At the HSE06 hybrid DFT level, CuAlSTe (space group Ama2) shows a volume of 23.0 Å^3/atom.

According to HSE06 hybrid DFT, MgPt$_5$Sn (space group No. 123) has a volume of 16.9 Å^3/atom.

According to SevenNet-l3i5 (machine-learned potential), ordered W$_{0.6}$Mo$_{0.4}$ (space group No. 69) (under uniaxial strain of -0.75% in the [001] direction) has a volume of 16.1 Å^3/atom.

At the r2SCAN meta-GGA level, ordered Sn$_{0.2}$Ge$_{0.8}$Se (space group No. 12) (under uniaxial strain of -0.5% in the [100] direction) shows a volume of 23.2 Å^3/atom.

At the HSE06 hybrid DFT level, AtIn (space group No. 225) shows a volume of 45.1 Å^3/atom.

According to r2SCAN meta-GGA, In5Al2N3As4 (space group R3m) has a volume of 20.9 Å^3/atom.

According to DFT (PBEsol), CsO$_2$P (space group No. 152) has a volume of 22.2 Å^3/atom.

According to HSE06 hybrid DFT, Al$_2$NbRh$_2$W (space group No. 44) has a volume of 14.6 Å^3/atom.